First-principles data

- ordered Hf₀.₅Zr₀.₅C (R3̄m): DFT-r2SCAN electronic DOS in a window of about ±0.2 eV centered on the Fermi energy 0.131 states/eV per atom
- CdPbSeTe (Pmm2): PBE0 computed Eg^dir 2.533 eV
- Ca₃BiPO₈ (R3m): LAK electron effective mass m* 0.34 mₑ
- TaNbN2 (P3m1): DFT (LDA) electronic DOS in a window of about ±0.2 eV centered on the Fermi energy 0.251 states/eV per atom, average band velocity magnitude at EF 3.249 10⁵ m/s